Computed values

## Ge2 Hg2 S1 Se1 (Pmm2, orthorhombic), m/n superlattice, m = 1, n = 1
optPBE-vdW results
remark: doubtful: it relaxed to a cell whose proportions differ from the given one's by over 8%
mean atomic volume: 28.2 Å³ per atom